Simulation summary

r²SCAN gives Mg2Sc2MoWO8 (space group C2/m) (remark: not the ground state; doubtful: the cells may be in different spin or electronic states, so their differences needn't come from the stated change) an average distance from Mo to its 6 nearest neighbors of 2.140 Å and an average distance from W to its 6 nearest neighbors of 2.120 Å.
r²SCAN+rVV10 gives Hf3MoSSe5Te2 (space group Pm) an average distance from Mo to its 6 nearest neighbors of 2.652 Å and an average distance from Hf to its 6 nearest neighbors of 2.695 Å.
r²SCAN+D3(BJ) gives ReMo2S3Se2Te (space group Cm) an average distance from Mo to its 6 nearest neighbors of 2.508 Å and an average distance from Re to its 6 nearest neighbors of 2.462 Å.
r²SCAN+D3(BJ) gives TiMo2SnS8 (space group P2/m) an average distance from Mo to its 6 nearest neighbors of 2.447 Å.
HSE06 predicts that Si2MoWO10 (space group P-1) has an average distance from Mo to its 6 nearest neighbors of 1.884 Å.